With DFT (r2SCAN), we obtain for Sc3In2N5 (space group Immm) (+1.5% biaxial strain in the (100) plane) a longest distance from Sc to its first shell of neighbours of 2.327 Å and a strain normal to the (100) plane of -0.714 %.
With DFT (LDA), we obtain for triclinic C$_{26}$H$_{18}$Se$_2$ (space group P$\bar{1}$) (at 4 gigapascals) (remark: doubtful) an electron effective mass of 4.94 m_e.